At the optB88-vdW on rev-vdW-DF2 geometries level, an ordered monolayer of the sulfonic acid C6H6O3S (R-SO3H → RSO3* + ½ H2, R = phenyl) on clean Ir(111) (3.93 × 10¹⁴ molecules/cm², 2 per cell) (remark: not checked against measurements; noisy by about 0.05 eV) shows a bare-substrate work function of 5.77 eV.
According to optB88-vdW on rev-vdW-DF2 geometries, an ordered monolayer of the phosphonic acid C12H27O3P (R-PO(OH)2 → RPO3* + H2, R = dodecyl) on bare Rh(111) (3.22 molecules per nm², 1 per cell) (remark: not checked against measurements; noisy by about 0.05 eV) has a bare-substrate work function of 5.47 eV.
According to optB88-vdW on rev-vdW-DF2 geometries, an ordered monolayer of the amine C8H19N (R-NH2 → RNH2*, R = octyl) on bare RuO2(110) surface (2.55 × 10¹⁴ molecules/cm², 1 per cell) (remark: not checked against measurements; r2SCAN+rVV10's magnetism here may be an artefact; noisy by about 0.05 eV) has a bare-substrate work function of 5.75 eV.
According to optB88-vdW on rev-vdW-DF2 geometries, an ordered monolayer of the thiol C8H18S (R-SH → RS* + ½ H2, R = octyl) on clean β-Mo2N(001) slab (5.54 × 10¹⁴ molecules/cm², 1 per cell) (remark: not checked against measurements; r2SCAN+rVV10's magnetism here may be an artefact; noisy by about 0.05 eV) has a bare-substrate work function of 4.15 eV.
At the optB88-vdW on rev-vdW-DF2 geometries level, an ordered monolayer of the thiol C4H10S (R-SH → RS* + ½ H2, R = butyl) on bare (0001) surface of θ-TaN ending in an Ta layer (4.48 × 10¹⁴ molecules/cm², 1 per cell) (remark: not checked against measurements; noisy by about 0.05 eV) shows a bare-substrate work function of 5.27 eV.
According to optB88-vdW on rev-vdW-DF2 geometries, an ordered monolayer of the carboxylic acid C13H23F3O2 (R-COOH → RCOO* + ½ H2, R = 12,12,12-trifluorododecyl) on clean Ag(111) (3.97 × 10¹⁴ molecules/cm², 2 per cell) (remark: not checked against measurements; noisy by about 0.05 eV) has a bare-substrate work function of 4.81 eV.
According to optB88-vdW on rev-vdW-DF2 geometries, an ordered monolayer of the thiol C4H10S (R-SH → RS* + ½ H2, R = butyl) on bare (001) face of tetragonal W2N adopting the β-Mo2N structure (5.46 × 10¹⁴ molecules/cm², 1 per cell) (remark: not checked against measurements; noisy by about 0.05 eV) has a bare-substrate work function of 4.23 eV.
According to optB88-vdW on rev-vdW-DF2 geometries, an ordered monolayer of the phosphonic acid C2H7O3P (R-PO(OH)2 → RPO3H* + ½ H2, R = ethyl) on bare RuAl(110) (3.19 molecules per nm², 2 per cell) (remark: not checked against measurements; r2SCAN+rVV10's magnetism here may be an artefact; noisy by about 0.05 eV) has a bare-substrate work function of 4.92 eV.
At the rev-vdW-DF2 level, an ordered monolayer of the phosphonic acid C6H7O3P (R-PO(OH)2 → RPO3H* + ½ H2, R = phenyl) on bare Al(111) (3.63 molecules per nm², 1 per cell) (remark: not checked against measurements) shows a bare-substrate work function of 4.25 eV.
According to optB88-vdW on rev-vdW-DF2 geometries, an ordered monolayer of the carboxylic acid C12H22O2 (R-COOH → RCOO* + ½ H2, R = undec-10-enyl) on bare Cu(100) (4.51 molecules per nm², 2 per cell) (remark: not checked against measurements; noisy by about 0.05 eV) has a bare-substrate work function of 4.85 eV.
According to rev-vdW-DF2, an ordered monolayer of the phosphonic acid C12H24F3O3P (R-PO(OH)2 → RPO3H* + ½ H2, R = 12,12,12-trifluorododecyl) on clean Pt(111) (5 × 10¹⁴ molecules/cm², 1 per cell) (remark: not checked against measurements) has a bare-substrate work function of 5.98 eV.